Computed values

Within r²SCAN, the (010) surface of CoV2Se4 [C2/m] (5.0 Å film) is found to have a total magnetic moment per atom of 0.29 μB per atom.
Within optB88-vdW, the (010) surface of Mn2Fe3 [Fmmm] (5.9 Å film) (remark: doubtful) is found to have a total magnetic moment per atom of 1.78 μB per atom.
Within PBE, the (001) bcc iron surface (thickness t = 9.9 Å) is found to have a total magnetic moment per atom of 2.61 μB per atom.
AuCo<sub>2</sub>Mn [Pmm2] was studied in PBE, where its total magnetic moment per atom equals 1.74 μB per atom.
Within LDA, the (110) CoFe<sub>2</sub>Ni surface [Pmmm] (thickness t = 4.0 Å) is found to have a total magnetic moment per atom of 1.94 μB per atom.
the (11-20) CoNi surface [R-3m] (thickness t = 3.7 Å) was studied in PBEsol, where its total magnetic moment per atom equals 1.29 μB per atom.
The (110) surface of B2 CoFe [Pm-3m] (5.9 Å film) was studied in PBEsol, where its total magnetic moment per atom equals 2.23 μB per atom.
Within PBE, the (10-10) CrS<sub>2</sub>Ti surface [P-3m1] (thickness t = 11.7 Å) is found to have a total magnetic moment per atom of 0.88 μB per atom.
Within r²SCAN, the (001) K2NiF4-type O<sub>4</sub>Sr<sub>2</sub>V surface (thickness t = 18.8 Å) is found to have a total magnetic moment per atom of 0.14 μB per atom.
Within PBE, N<sub>2</sub>NbTi [P-6m2] is found to have a total magnetic moment per atom of 0.18 μB per atom.
TaTiO4 [Cmmm] was studied in r²SCAN, where its total magnetic moment per atom equals 0.14 μB per atom.
Within AM05, Fe2Co [Fmmm] is found to have a total magnetic moment per atom of 2.23 μB per atom.
A sheet of VSeTe [P-3m1] (3 layers) was studied in LDA, where its total magnetic moment per atom equals 0.20 μB per atom.
Within PBE, the (0001) alpha-gadolinium surface (thickness t = 8.7 Å) is found to have a total magnetic moment per atom of 7.87 μB per atom.
An ultrathin sheet of Br<sub>2</sub>Cl<sub>4</sub>CrTi was studied in PBEsol, where its total magnetic moment per atom equals 0.50 μB per atom.
Within LDA, CaO<sub>6</sub>Ru<sub>2</sub>Sr [I-42m] is found to have a total magnetic moment per atom of 0.24 μB per atom.